First-principles data

We ran r2SCAN on rhombohedral La₂ZnZrO₆ in R3̄, rhombohedral and found that its electrons per atom (filled shells, Zr 4d) is 1.8, its band centre from the valence band top (filled shells, Zr 4d) is -3.07 eV, its electrons per atom (filled shells, O 2p) is 4.9 and its band centre from the valence band top (filled shells, O 2p) is -2.11 eV. We ran r²SCAN+U+rVV10 shifted to the HSE06 gap on orthorhombic C₄H₆MnO₅ in Pna2₁, orthorhombic and found that its refractive index at 589 nm (along a) is 1.62, its refractive index at 589 nm (along b) is 1.59 and its refractive index at 589 nm (along c) is 1.58. When Ti3Mn2Ga in P4/mmm is calculated with r2SCAN, the absorption of a small sphere in water (400 to 700 nm) is 7.3 μm²/μm³ and the absorption of a small sphere in water (700 to 1350 nm) is 2.9 μm²/μm³. When orthorhombic Y₂Ni₃Al₅ in Cmc2₁, orthorhombic is calculated with r2SCAN, the electrons per atom (filled shells, Y 4d) is 2.3, the band centre from the Fermi level (filled shells, Y 4d) is -2.45 eV, the electrons per atom (filled shells, Ni 3d) is 8.9, the band centre from the Fermi level (filled shells, Ni 3d) is -2.03 eV, the electrons per atom (filled shells, Al 3p) is 2.2 and the band centre from the Fermi level (filled shells, Al 3p) is -3.01 eV.